Computed values

[PBEsol on HSE06 geometries] diamond cubic silicon, zirconium in an interstitial position (Zrᵢ), charge +1, spin 3/2, about Td symmetry, nucleus: Si with 4 Si at 2.35 to 2.36 Å, 8.06 Å from the atom with the most spin, mean of 24 alike (remark: the isotropic part lacks core polarization): isotropic ²⁹Si hyperfine coupling a = -2.88 MHz, axial ²⁹Si hyperfine coupling b (A∥ = a + 2b) = -0.10 MHz